TiSi₂S₆ (space group P-31m, no. 162) by HISS (remark: without LO-TO splitting) => highest zone-center phonon 437 cm⁻¹
NbNi (space group P4/mmm, no. 123), on the lattice of VNi by DFT-LDA (remark: without LO-TO splitting) => highest zone-center phonon 359 cm⁻¹
Ti4NiPt3Ge4 (space group P-43m) by PET-OMAD-S (machine-learned potential) => volume 16.6 Å³ per atom
CuSnAs₂ (space group I-42d, no. 122) by revTPSS (remark: doubtful: it includes the strain energy of another functional's geometry) => formation energy 0.07 eV per atom
Zr₅Mo (space group Cmmm, no. 65) by HSE06 hybrid DFT => computed band gap 0.00 eV
BaScMg (space group Imma, no. 74) by DFT (PBEsol) => computed band gap 0.00 eV
CaNi2Sn2O7 (space group I4/mmm) by PBEsol+U (remark: not the ground state) => magnetic moment 0.33 μB per atom
TiTa₂Ru₃ (space group P4/mmm, no. 123) by r2SCAN+SOC => density of states within about 0.2 eV of the Fermi level 0.875 states/eV per atom
AuCoS2 (space group R-3m) by PBEsol+U => elastic Debye temperature 315.0 K
Pb₂SiO₄ (space group I4/mmm, no. 139) by LDA (VWN) => hole mass (harmonic mean over directions) 0.834 m_e
VPd₂ (space group Immm, no. 71), -0.8% uniaxial strain along [001] by DFT (PBEsol) => lowest optical phonon at the zone centre (negative if imaginary) 141.1 cm⁻¹
Ba₂IrNiO₆ (space group Fm-3m, no. 225), +3% biaxial strain in the (001) plane, other dimensions held by HSE06 hybrid DFT => lowest optical phonon at the zone centre (negative if imaginary) 100.7 cm⁻¹
Rb₂RuO₂Cl₄ (space group I4/mmm, no. 139) by HSE06 hybrid DFT => computed band gap 3.12 eV
BeNbOsGa (space group F-43m, no. 216) by DFT (PBEsol) => volume 13.7 Å³ per atom
Pd₅Sn (space group C2, no. 5) by AM05 => formation energy -0.36 eV per atom
NiAu₂Zn₃ (space group P4/mmm, no. 123) by HSE06 hybrid DFT => formation energy -0.24 eV per atom
ScCu₄Cd (space group F-43m, no. 216) by DFT-LDA => formation energy -0.27 eV per atom
Rb3TeF (space group Pm-3m) by r2SCAN meta-GGA (remark: without LO-TO splitting) => highest zone-center phonon 189 cm⁻¹
BaMg2S3 (space group Immm) by DFT (PBEsol) => hole mass (harmonic mean over directions) 0.487 m_e, shear modulus (Hill average) 32.52 GPa, Young's modulus (Hill average) 82.33 GPa, Poisson's ratio (Hill average) 0.266, longitudinal speed of sound in a polycrystal 5.423 km/s
TaCu₂ (space group P6₃/mmc, no. 194) by PET-OMat-S (machine-learned potential) => volume 14.2 Å³ per atom
CuAl₃ (space group Pm-3n, no. 223) by DFT-LDA => lowest optical phonon at the zone centre (negative if imaginary) 38.20 cm⁻¹
SrCu₂Sn₂ (space group C2/m, no. 12) by rVV10 => computed band gap 0.00 eV
Ti₂NbGe₃ (space group P-6m2, no. 187) by DFT (PBEsol) => lowest optical phonon at the zone centre (negative if imaginary) 75.33 cm⁻¹, resistivity from phonons at 300 K (in the basal plane) 21.98 μΩ cm, resistivity from phonons at 300 K (along c) 54.86 μΩ cm, electron-phonon coupling constant λ 0.484, electrons' mean free path at 300 K 4.690 nm
Ga3AlAs2Sb2 (space group R3m), +2% uniaxial strain along [1-100] by r2SCAN meta-GGA => lowest optical phonon at the zone centre (negative if imaginary) 41.86 cm⁻¹